First-principles data

ωB97M-V/SMD//B3LYP-D4 with 12 explicit outer waters predicts that the aqueous [MoOF2(OH)3]²⁻ ion (octahedral, one unpaired electron) has a total intrinsic atomic orbital charge on the outer waters of -0.56 e.
ωB97M-V//ωB97X-D3(BJ) predicts that the gas-phase dissociative electron attachment e⁻ + GeMeBr2 → GeMeBr⁻ + Br (remark: not checked against measurements) has a thermochemical threshold energy at 0 K of 0.85 eV.
r2SCAN ΔSCF on r2SCAN+rVV10 geometries predicts that a C atom (in C8H10ORu; bonded to 3 H and C) of reacted RuCpEt(CO)2 (split into C8H10ORu (on Ru) and CO (on Ru)) on bare Ru(0001) (coverage 0.99 per nm²) (remark: not checked against measurements; other products may be lower) has a core-level C 1s binding-energy shift (relative to C bonded to 3 H and C in gaseous RuCpEt(CO)2, after adding the adsorbate-free surface's work function) of -0.71 eV, an initial-state part of the C 1s shift (relative to C bonded to 3 H and C in gaseous RuCpEt(CO)2, after adding the adsorbate-free surface's work function) of 1.07 eV and a final-state (screening) part of the C 1s shift (relative to C bonded to 3 H and C in gaseous RuCpEt(CO)2, after adding the adsorbate-free surface's work function) of -1.78 eV.
HSE gives a Si vacancy near the interface of Si4O5N2 on Si(001) (8.9 Å into the Si from interface 2, at a site bonded to 4 Si) (remark: one site in one model; a nearby site is lower; a lower state of another sort isn't counted; a broken-symmetry spin state; this method missed its lab check) a vertical level above valence band of Si (charge +1 to 0) of 0.28 eV, a relaxation energy after the vertical transition (charge +1 to 0) of 0.21 eV, a vertical level above valence band of Si (charge 0 to +1) of -0.06 eV, a relaxation energy after the vertical transition (charge 0 to +1) of 0.14 eV and a mass-weighted displacement ΔQ between the charge states (+1/0) of 4.1 amu^½ Å.
ωB97X-D3(BJ) predicts that gaseous SiF3(dmae)⁺ (doublet, rearranged, cation of: (2-dimethylaminoethoxy)trifluorosilane) has a shortest Si-F distance of 1.564 Å, a Si-O distance of 1.621 Å and a Si-N distance of 3.697 Å.
r²SCAN gives an O atom (bonded to 1 In, 1 Ga and 1 Zn; 3.08 Å from the defect) at an O vacancy holding one H (charge +1; as H on metal; the missing O was bonded to 1 In, 1 Ga and 2 Zn; nearest metals Ga at 1.9 Å, In at 2.2 Å, Zn at 2.3 Å, Zn at 2.5 Å and Zn at 3.6 Å) in amorphous InGaZnO4 (cooled at 270 K/ps) (remark: such values missed their lab check; a learned potential made the glass; includes a lasting rearrangement of the glass; the sign means little, as η is near 1) a quadrupole coupling C_Q of ¹⁷O of 3.78 MHz and a field-gradient asymmetry η of 0.93.
RPBE predicts that in-plane C diffusion at the Rh(111)/TiN(111) coincidence interface (Ti-terminated TiN) (16:13 lattice match, 13.9° rotation, strains of -0.4% and -0.4% in TiN) (remark: the same calculation in r2SCAN missed its lab check; an idealized interface) has a migration barrier of the interstitial C (along [-101]) of 1.98 eV and a migration barrier of the interstitial C (along [1-21]) of 1.98 eV.
transition-state theory on rev-vdW-DF2//r2SCAN+rVV10 gives the reaction O-H* + Mo(NtBu)2(NMe2)2 → O-Mo(NtBu)2(NMe2)* + HNMe2 (Mo(NtBu)2(NMe2)2 = bis(tert-butylimido)bis(dimethylamido)molybdenum) at a full inhibitor layer of aniline (bound by aniline + OH* → C6H6N* + H2O; 4.5 per nm²), less one molecule per cell, on a-Al2O3 slab with 7.2 surface OH per nm² (at a gas pressure of 10 Pa, in a 1.11 nm² simulation cell) (remark: not checked against measurements; crowded by its periodic images; from a constrained structure, not a true saddle; one patch of a glass that a learned potential made; the slab has a lower form; with estimated vibrations) a log10 of the rate constant of the reaction from the adsorbed state in s⁻¹ (250 °C) of -50.0.
RPBE//r2SCAN+rVV10 predicts that the reaction Si2H6(g) → Si2H5* + H* (dissociative adsorption; Si2H5 goes to the Ga atom and H to the Si atom) at the two atoms of one dimer (bare Si and bare Ga) on clean Si(001)-(2×1) (2.36 nm² surface cell) (remark: not checked against measurements; one fragment hasn't reached its own site; other bonds change too) has a reaction energy (from the separated reactants to the product) of 0.01 eV.
r2SCAN+rVV10 gives B2H6 adsorbed on the fluorinated wurtzite ZnO(10-10) surface with a surface F density of 11.9 nm⁻² (coverage 0.75 × 10¹⁴ cm⁻², molecular state) (remark: the surface is metastable, as it has a lower form; at best metastable, as a reacted form is lower in r2SCAN+rVV10) a shortest bond from adsorbate H to surface Zn of 2.21 Å and a largest change in B-H bond length on adsorption of 0.018 Å.
transition-state theory on optB88-vdW//r2SCAN+rVV10 predicts that the reaction N-H* + MoCl5 → N-MoCl4* + HCl on AlN(0001) surface terminated by NH2 on three quarters of the top Al and by NH3 on the remaining quarter (at a gas pressure of 10 Pa, in a 1.00 nm² simulation cell) (remark: r2SCAN+rVV10 missed its lab check on sticking probabilities; a lower path may exist; a proton moves first, over the path's highest saddle; includes a surface proton's move; other bonds change too; the polar slab has an unscreened field) has a Arrhenius activation energy of the reaction from the adsorbed state (250 °C) of 0.49 eV and a log10 of the rate constant of the reaction from the adsorbed state in s⁻¹ (250 °C) of 8.8.
r²SCAN predicts that diffusion of the interstitial C along the (211) twin boundary in θ-CuAl2 (remark: not checked against measurements) has a migration barrier (along [01-1]) of 0.99 eV, a migration barrier (in the plane, perpendicular to [01-1]) of 0.99 eV, a migration barrier in the easiest direction minus the bulk's of 0.14 eV and a migration barrier in the easiest direction minus the bulk's, plus the segregation energy of -0.06 eV.
r2SCAN+rVV10 predicts that hydrogen adatom on the clean NiAl (110) surface (areal density of adsorbates: 1.08 nm⁻²) has a deformation energy of the surface of 0.07 eV, an interaction energy of the deformed adsorbate and surface of -2.84 eV, a nonlocal dispersion term of the adsorption energy of -0.03 eV, a zero-point energy change on adsorption of 0.16 eV and a highest harmonic wavenumber of the adsorbate of 1116 cm-1.
r2SCAN+rVV10 gives layer-ordered wurtzite AlN with all dopants in every second basal plane (Mg on 12.5% and Hf on 12.5% of all cation sites) (Al36Mg6Hf6N48 supercell, zero stress) a mean Born effective charge of N (perpendicular to c) of -2.62 e and a mean Born effective charge of N (along c) of -2.76 e.
TASK predicts that V_O near the Al2O3/Si(001) interface (Si(001)/a-Al2O3, lower interface (#2), 3.8 Å into the Al2O3, bonded to 3 Al) (remark: one site in one model; shallow levels aren't counted; includes a wider rearrangement of the stack; a lower structure may be missing) has a stable charge with the Fermi level at the VBM of Si of 2 e and a stable charge with the Fermi level at the CBM of Si of 0.00 e.
HSE06 on r2SCAN+rVV10 geometries predicts that parallel bilayer InSe with AbbA BccB stacking (vertical pressure Pz = 8 GPa, site labels in bottom-up order, uppercase anions) (remark: not checked against measurements) has a calculated band gap of 1.53 eV.
PBEsol on rescaled r2SCAN geometries predicts that a free-standing 1.91 nm thick (111) film of Au [Fm-3m] (8 atomic layers) (remark: not checked against measurements) has an excess energy over the bulk crystal (0 K) of 0.111 eV/atom and an excess energy per nominal surface area (0 K) of 0.98 J/m².
r2SCAN+rVV10 predicts that pyridine adsorbed on Si0.5Ge0.5(100)-(2×1), with one Cl on each dimer atom (coverage 0.82 × 10¹⁴ cm⁻², molecular state) (remark: one random arrangement of the alloy; a bond of the surface opens) has a net Bader charge on the adsorbate of 0.19 e and a vacuum level shift on adsorption of -1.47 eV.
r2SCAN+rVV10 predicts that wurtzite Al0.75Sc0.25N with Y on 16.7% of the cation sites ((0001) film at +1% biaxial strain, one quasi-random Al28Sc12Y8N48 cell) has an effective coordination number of Al of 3.9, a mean bond length of Al of 1.923 Å, an effective coordination number of Y of 4.1, a mean bond length of Y of 2.229 Å, an effective coordination number of Sc of 4.0 and a mean bond length of Sc of 2.106 Å.
HSE gives Er on Si's site in GeSi3 [P-4m2] (an ordered alloy, on the 2g site with 2 Si + 2 Ge neighbours at a mean 2.38 Å) (remark: a further charge may be stable; this method missed its lab check) a highest stable charge of 1 e and a lowest stable charge of -1 e.
TASK on r2SCAN geometries gives InAs (space group F-43m) doped with Mg to 1.1×10²¹ cm⁻³ (6.25% substitution of In) (periodically repeated neutral impurity, at the pure host's r2SCAN+rVV10 lattice constants, SOC not included) (remark: the same calculation in HSE06 missed its lab check) a calculated change in the band gap on doping (between the host-like band edges) of 0.191 eV.
rev-vdW-DF2 gives the dissociation step *CNH2 → *NH2 + *C on the (110) facet of Mo a C-N distance in the transition state (breaking bond) of 2.08 Å, a magnitude of the transition state's imaginary frequency (rigid slab) of 435 cm-1, a net Bader charge on the adsorbate in the transition state of -1.27 e and a zero-point correction to the forward barrier of -0.10 eV.
r2SCAN+rVV10 gives the ligand transfer F* + AlH(CH3)2 → H* + AlF(CH3)2, which hands H to the added Al atom (originally bonded to 5 F) on α-AlF3 (01-12) surface with one additional AlF3 unit on it (1.92 nm² surface cell) (remark: this method missed its lab check on barriers; a lower path may exist; no saddle was found; the barrier may be largely the molecule's release from another site) an activation barrier (from the adsorbed state) of 2.30 eV.
detailed balance with unit sticking on rev-vdW-DF2 predicts that O2* on Ni(111) (remark: this method missed its lab check on binding energies) has a log10 of the desorption rate constant in s⁻¹ (200 °C) of -0.8, a log10 of the desorption rate constant in s⁻¹ (300 °C) of 2.2 and a log10 of the desorption rate constant in s⁻¹ (400 °C) of 4.2.
PBE0-D3(BJ)//ωB97X-D3(BJ) predicts that gaseous WBr4 (remark: the singlet is spin-contaminated, so the true gap may be twice this; strong spin-orbit coupling is left out) has an energy of the singlet relative to the triplet of 32.6 kJ/mol.
rev-vdW-DF2 gives the dissociation of SiHOCH(CH2N(CH3)2)(CH3)* into SiOCH(CH2N(CH3)2)(CH3)* and H* on Cu(111) (remark: not checked against measurements) a reaction energy (each species adsorbed separately) of 0.16 eV.
RPBE-D3//r2SCAN+rVV10 predicts that EtOH adsorbed on Ge(100)-(2×1), with one H on each dimer atom (coverage 0.78 per nm², intact) (remark: not checked against measurements) has an adsorption energy (negative if bound) of -0.29 eV.
r2SCAN+rVV10 gives a neutral Sn atom on Si's site in clean silicon(001)-2×1 with its top two layers of germanium (2.36 nm² surface cell) (remark: this method missed its lab check; includes a rearrangement of the surface) a segregation energy from the ninth atomic layer to the third atomic layer (under a dimer row) (negative if favourable) of -0.31 eV.
ωB97X-D3(BJ) gives the reactant complex of the gas-phase protolysis TiF4 + (CH3)3CNH2 → Ti((CH3)3CNH)F3 + HF (singlet) an entropy at 298 K and 1 bar relative to the separated reactants of -157.1 J/(mol K) and a total Hirshfeld charge on the first reactant's atoms of -0.27 e.
r²SCAN predicts that an O atom (bonded to 3 In and 1 Zn; 2.88 Å from the defect) at interstitial H (charge -1; as H on metal; nearest metals In at 1.8 Å, In at 2.0 Å, Zn at 3.0 Å, Zn at 3.0 Å and Zn at 3.2 Å) in amorphous In-Ga-Zn oxide (In:Ga:Zn = 1:1:4) (remark: not checked against measurements; a learned potential made the glass; usually not the lowest form at this charge; includes a lasting rearrangement of the glass; without the cell's charged background, about 0.2 eV higher per unit of positive charge; with the core hole its sign may differ) has an initial-state O 1s binding-energy shift (relative to its element's mean in the defect-free film) of -0.56 eV and an initial-state O 1s binding-energy shift (relative to the same atom without the defect) of -0.28 eV.
a collision-limit estimate on CCSD(T)//PBE0-D3(BJ) predicts that the gas-phase reaction [Y(NH2)3]2 → 2 Y(NH2)3 (remark: not checked against measurements) has a log10 of an upper bound on the high-pressure rate constant in s⁻¹ (200 °C) of -12.0, a log10 of an upper bound on the high-pressure rate constant in s⁻¹ (300 °C) of -6.4 and a log10 of an upper bound on the high-pressure rate constant in s⁻¹ (400 °C) of -2.5.
DD-r2SCAN predicts that the Ga_Si–Al_Si pair in diamond cubic Si [#227] (ground-state configuration in each charge state) has a transition level above valence band (0/-1) of 0.40 eV, a pressure coefficient of the transition level's height above the valence band (0/-1) of -9 meV/GPa and a pressure coefficient of the transition level's depth below the conduction band (0/-1) of -9 meV/GPa.